Computed values

At the PBE level, trigonal ordered Ge₀.₂₅Si₀.₇₅O₂ [P321] (remark: doubtful: it includes the strain energy of another functional's geometry) shows an E − E(P3 ordering) of -5.025 meV per atom.